crystal, space group, case, functional, remark, "migration barrier for interstitial Li along the easiest path, by a learned potential [eV]"
Mg5 Mn2 O8, Immm, "ion: Li, by: interstitial, directions: 1", a learned potential (on structures that it relaxed and DFT didn't), here with no correction for the supercell's size, 4.93
As2 Ca1 O6, P3̄1m, "ion: Li, by: interstitial, directions: 1", a learned potential (on structures that it relaxed and DFT didn't), -, 0.85